DFT results

| compound | system | method | remark | energy relative to the average of the states with one more and one fewer electron (positive means this form is never stable) [eV] |
|---|---|---|---|---|
| InGaZnO₄ in a low-density amorphous state at 4.75 g/cm³ | O vacancy holding two H (charge +1; as two H on metals; the missing O was bonded to 2 In and 1 Ga; nearest metals Ga at 1.7 Å, In at 2.0 Å, In at 2.4 Å, Ga at 3.3 Å and Zn at 3.9 Å) | DFT-HSE06 | not checked against measurements; a learned potential made the glass; the structure isn't a minimum in HSE06 | 2.23 |